Computed values

[HSE] wurtzite GaN (space group P63mc), Fe on Ga's site next to Zn on Ga's site, charge 0, spin 2, about C1 symmetry, nucleus: Ga with 4 N at 1.94 to 1.97 Å, 3.2 Å from the atom with the most spin (remark: the isotropic part lacks core polarization): smallest-magnitude principal value of the ⁶⁹Ga hyperfine tensor = 21.7 MHz, gallium-69 hyperfine parameter along the principal axis of second-strongest coupling = 22.2 MHz, largest-magnitude principal value of the ⁶⁹Ga hyperfine tensor = 27.4 MHz